Computed values

According to r2SCAN+U, Sr4ZnFe3O12 [Im-3m] has a zinc site moment of -0.06 μ_B and an iron site moment of 3.13 μ_B.
According to r2SCAN+U, Hg₂Ni₂OF₆ [#227] has a single-crystal elastic constant C11 of 166 GPa, a single-crystal elastic constant C12 of 94.0 GPa and a single-crystal elastic constant C44 of 32.1 GPa.
At the r2SCAN meta-GGA level, MnAg₄Au₃ [#12] shows an average Bader volume of Mn of 12.8 Å³, an average Bader volume of Ag of 16.7 Å³ and an average Bader volume of Au of 19.3 Å³.
According to r2SCAN meta-GGA, Sc₂NiGa [#225] has a mean atomic volume of 17.2 Å³ per atom.
At the r2SCAN+rVV10 level, Pb₅Te₄Se [#139] shows an electron mass m* in the basal (ab) plane of 0.23 m0 and an electron effective mass along c of 0.34 m0.
At the r2SCAN meta-GGA level, Y₂NiIrB₂N₂ [#115] shows a CIELAB lightness of 67, a color coordinate a* of 6, a b* of 5 and a C*ab of 8.
At the r2SCAN shifted to the HSE06 gap level, KY(SO4)2 [P-3] shows an index of refraction at 589 nm for light polarized perpendicular to the c-axis of 1.56 and a c-axis refractive index at 589 nm of 1.59.
According to r2SCAN+rVV10, Ba₃SnP₄ [#62] has an effective mass of electrons of 0.64 m0.
At the r2SCAN+U level, Co₂F₅ [#9] shows an energy offset ΔE to the next same-spin valence band of 0.08 eV.
At the r2SCAN meta-GGA level, Mg9In2Ga [P4/mmm] shows a Mg–Ga nearest-neighbor distance of 3.05 Å, a Mg–Mg nearest-neighbor distance of 3.05 Å and a Mg–In nearest-neighbor distance of 3.12 Å.
At the r2SCAN+rVV10 level, Y₆Si₂Te₃Se [#12] shows a mean atomic volume of 26.9 Å³ per atom.
At the r2SCAN+rVV10 level, LuTiO₃I [#12] shows an effective hole mass for density of states calculations of 3.0 m0, an effective density of states in the valence band at 300 K of 1.3e+20 per cm³ and an energy offset between the first and second valence bands of 0.06 eV.
At the r2SCAN meta-GGA level, BaIn₂Ga₄ [#71] shows a Ga–Ga nearest-neighbor distance of 2.58 Å, an In–Ga nearest-neighbor distance of 2.65 Å and a Ba–Ga nearest-neighbor distance of 3.47 Å.
At the r2SCAN meta-GGA level, Ca₂InGa₆ [#164] shows a free-carrier plasma frequency of 5.13 eV, an rms electron group velocity at EF of 7.87 ×10⁵ m/s, a ρ0λ product of 15.5 ×10⁻¹⁶ Ω m², a smallest intraband plasma frequency of 3.67 eV, a largest intraband plasma frequency of 5.72 eV and a product of bulk resistivity and mean free path (ρ0λ) along the optimal axis of 12.9 ×10⁻¹⁶ Ω m².
At the r2SCAN shifted to the HSE06 gap level, Ag₂W₂O₇ [#2] shows a refractive index at 589 nm in a direction 37° from the a axis of 2.25, an index of refraction at 589 nm along a principal axis tilted 31° from b of 2.32 and a n(589 nm) at 5° from c of 2.41.
According to r2SCAN meta-GGA, Y₃Mg₃IrCuZn [#174] has a density of states at the Fermi level with spin-orbit coupling of 0.84 per eV per atom and a SOC-corrected cohesive energy of 3.66 eV atom⁻¹.
According to r2SCAN meta-GGA, Sr4AuIn [Pnma] has a Sr 4d contribution to N(EF) in states per eV per Sr atom of 0.56, an Au 5d contribution to N(EF) in states per eV per Au atom of 0.027, an In 5s contribution to N(EF) in states per eV per In atom of 0.035 and an In 5p contribution to N(EF) in states per eV per In atom of 1.03.
According to r2SCAN meta-GGA, Rb₂AuGaH₆ [#8] has a ⟨q_Bader⟩(Rb) of 0.85 e, a ⟨q_Bader⟩(Au) of -0.22 e, a ⟨q_Bader⟩(Ga) of 1.03 e and a ⟨q_Bader⟩(H) of -0.42 e.
According to r2SCAN+rVV10, La₄BiSb₃ [#139] has a mean atomic volume of 35.2 Å³ per atom.
At the r2SCAN meta-GGA level, La₂IrZnC [#123] shows a worst-axis resistivity scaling figure of merit ρ0 × λ of 16.7 ×10⁻¹⁶ Ω m².
According to r2SCAN shifted to the HSE06 gap, Sr₂CuIrO₆ [#87] has a refractive index in the long-wavelength limit of 2.80, an electronic contribution to the dielectric constant of 7.87, a RI at 589 nm of 4.51, a birefringence Δn at long wavelengths of 0.468, a birefringence (λ = 589 nm) of 2.212 and a direct absorption onset at α = 1 μm⁻¹ of 1.89 eV.
At the r2SCAN meta-GGA level, YPd₄CuZn₂ [#166] shows an imaginary part of the interband dielectric function at 0.5 eV of 76, an imaginary part of the interband dielectric function at 0.75 eV of 40, an imaginary part of the interband dielectric function at 1 eV of 28, an imaginary part of the interband dielectric function at 1.25 eV of 24, an imaginary part of the interband dielectric function at 1.5 eV of 19 and an imaginary part of the interband dielectric function at 2 eV of 14.
According to r2SCAN meta-GGA, KNiPaS₃ [#63] has a single-crystal elastic constant C44 of 7.4 GPa, a single-crystal elastic constant C55 of 32.2 GPa and a single-crystal elastic constant C66 of 22.4 GPa.
According to r2SCAN meta-GGA, Ba₂Pt₄GeAs₃ [#115] has a Pt–As nearest-neighbor distance of 2.55 Å, a Pt–Ge nearest-neighbor distance of 2.55 Å and a Ba–Ge nearest-neighbor distance of 3.39 Å.